Simulation summary

At the ωB97M(2)//PBE0-D3(BJ) level, the gas-phase reaction [AgMe]2 → 2 AgMe (remark: not checked against measurements) shows a dissociation enthalpy at 298 K of 84.4 kJ/mol.
According to PBEsol (partly with r²SCAN force constants) + T-matrix and Boltzmann transport, N on O's site in β-Ga2O3 in C2/m (threefold (two tetrahedral Ga neighbors) O site, charge -1, no free-carrier scattering, averaged over directions) (remark: the same calculation in r2SCAN missed its lab check on dopants that give free carriers; the defect's scattering is probably a little low) has a lattice thermal conductivity at 300 K (1e17 defects/cm³) of 17.0 W/(m K), a lattice thermal conductivity at 300 K (1e18 defects/cm³) of 17.0 W/(m K), a lattice thermal conductivity at 300 K (1e19 defects/cm³) of 16.9 W/(m K), a lattice thermal conductivity at 300 K (1e20 defects/cm³) of 16.4 W/(m K) and a lattice thermal conductivity at 300 K (1e21 defects/cm³) of 13.5 W/(m K).